At the PBE0-D3(BJ)//ωB97X-D3(BJ) level, the gas-phase ion-pair formation e⁻ + W(CO)4(CNMe) → W(CO)4⁺ + CNMe⁻ (as loosely held pieces) + e⁻ (CNMe: methyl isocyanide) (remark: not checked against measurements) shows a thermochemical threshold energy at 0 K of 10.79 eV.
At the r2SCAN level, the N_O defect in a-In-Zn-O (In/Zn = 2/1) (O site, d(O–In) = 2.05, 2.10, 2.20, 2.34 Å in the pristine structure) (remark: a learned potential made the glass; not checked against measurements, and a related check on crystals missed; a single hole may be bound too weakly; one site in one model; in a larger cell the conduction band may take its electrons) shows an effective correlation energy U of -0.15 eV.
According to r2SCAN+rVV10, the band of the bend of OH bonded to In and Si (one mode per cell) at the reacting site after the step O-H* + InMe3 → O-InMe2* + CH4 on (101)-oriented alpha-cristobalite SiO2 with 4.9 Q3 Si-OH surface sites per nm² (cell area 1.6 nm²) (remark: not checked against measurements; the product may have lower forms) has an infrared intensity (per cell, field normal to the surface) of 72 km/mol.
According to HSE06, O interstitial in amorphous Ga-Zn-O (Ga:Zn = 1:1) (peroxide site, bond lengths at q = 0: O(1)–Ga 1.88 Å, O(1)–Zn 1.99 Å, O(2)–Zn 1.98 and 1.98 Å) (remark: a learned potential made the glass; not checked against measurements, and a related check on crystals missed; one site in one model) has a transition level above valence band (0/-2) of 1.57 eV.